Computed values

gaseous InMe3(NCMe) (name: (acetonitrile)trimethylindium) was studied in r²SCAN-D4//ωB97X-D3(BJ) (remark: not checked against measurements), where its vertical ionization energy equals 7.82 eV, its adiabatic ionization energy equals 6.92 eV, its adiabatic electron affinity equals 0.32 eV and its anion vertical detachment energy equals 1.75 eV.

Within B2GP-PLYP-D3(BJ)//ωB97X-D3(BJ), gaseous IrS2 (name: iridium disulfide) (remark: not checked against measurements; spin-contaminated) is found to have a vertical ionization energy of 9.19 eV.

Within r²SCAN-D4//ωB97X-D3(BJ), gaseous ZrCl(OH)2 (name: chlorodihydroxozirconium) (remark: not checked against measurements) is found to have a vertical ionization energy of 7.07 eV, an adiabatic ionization energy of 6.84 eV, a vertical electron affinity of 0.32 eV, an adiabatic electron affinity of 0.50 eV and an anion vertical detachment energy of 0.92 eV.

gaseous Ru(Me-amd)2(CO) (name: carbonylbis(N,N'-dimethylacetamidinato)ruthenium) was studied in ωB97M-V//ωB97X-D3(BJ) (remark: not checked against measurements), where its vertical ionization energy equals 6.73 eV, its adiabatic ionization energy equals 6.44 eV, its adiabatic electron affinity (the anion is rearranged) equals 0.85 eV and its anion vertical detachment energy (the anion is rearranged) equals 2.22 eV.

gaseous RhO2 (name: rhodium dioxide) was studied in PBE0-D3(BJ)//ωB97X-D3(BJ) (remark: not checked against measurements; the double hybrid and the other functionals disagree), where its vertical ionization energy equals 9.96 eV, its adiabatic ionization energy equals 9.95 eV and its anion vertical detachment energy equals 2.64 eV.

Within B2GP-PLYP-D3(BJ)//ωB97X-D3(BJ), gaseous Ta(SH)2 (name: bis(sulfanyl)tantalum) (remark: not checked against measurements; a ground state's spin is unsure; spin-contaminated) is found to have a vertical ionization energy of 7.37 eV, an adiabatic ionization energy (the cation is rearranged) of 5.84 eV, a vertical electron affinity of 1.18 eV and an adiabatic electron affinity of 1.32 eV.

gaseous TiF(NMe2) (name: (dimethylamido)fluorotitanium) was studied in ωB97M-V//ωB97X-D3(BJ) (remark: not checked against measurements), where its vertical ionization energy equals 6.64 eV, its adiabatic ionization energy equals 6.50 eV, its vertical electron affinity equals 0.53 eV, its adiabatic electron affinity equals 0.65 eV and its anion vertical detachment energy equals 0.67 eV.

Within r²SCAN-D4//ωB97X-D3(BJ), gaseous W(CO)(N2) (name: carbonyl(dinitrogen)tungsten) (remark: not checked against measurements; a ground state's spin is unsure) is found to have a vertical ionization energy of 7.11 eV, an adiabatic ionization energy of 7.07 eV and an adiabatic electron affinity of 1.66 eV.